{"compound": "Cl-terminated Si0.5Ge0.5(100)-(2×1) with one Cl per dimer atom", "system": "etch step (*Ge)2(*GeCl)SiCl + H(g) → (*Ge)2SiHCl + *GeCl• (H• breaking the Si-Ge dimer bond, from the Si side), r(Si–Cl) 2.04 Å, r(Si–Ge) 2.38, 2.39 and 2.46 Å in the initial state, scission of the 2.46 Å bond, 1.22 nm² cell", "method": "r²SCAN+rVV10", "remark": "its k-points omit Γ, so the gap may be too wide; one random arrangement of the alloy", "highest occupied level of the slab relative to the vacuum level before reaction [eV]": -6.30, "E_LUMO (slab, before reaction, vs. vacuum) [eV]": -4.82}
{"compound": "low-cristobalite SiO2(101) carrying 4.9 single (Q³) SiOH groups per 100 Å²", "system": "reaction Ge-O-H* + Ti(OMe)4 → Ge-O-Ti(OMe)3* + MeOH (next cycle's ligand exchange; following O-H* + GeCl4 → O-GeCl3* + HCl and then O-GeCl3* + H2O → O-GeCl2(OH)* + HCl and then O-GeCl2(OH)* + H2O → O-GeCl(OH)2* + HCl and then O-GeCl(OH)2* + H2O → O-Ge(OH)3* + HCl; the grafted Ge is bonded to one O of the surface), in-plane supercell area of 1.63 nm²", "method": "r²SCAN+rVV10", "highest occupied level of the slab relative to the vacuum level before the reaction [eV]": -8.07, "pre-reaction slab LUMO (vs. vacuum) [eV]": -1.61, "change in outward dipole moment per cell from the initial surface to the transition state [e Å]": 0.31}
{"compound": "β-Si3N4(0001) with 6.0 NH2 and 6.0 NH per nm²", "system": "reaction N-H* + As(NMe2)3 → N-As(NMe2)2* + HNMe2 (first ligand exchange), 1.50 nm² cell", "method": "r²SCAN+rVV10", "highest occupied level of the slab relative to the vacuum level before the reaction [eV]": -4.24, "pre-reaction slab LUMO (vs. vacuum) [eV]": -0.54, "change in outward dipole moment per cell from the initial surface to the transition state [e Å]": 0.23}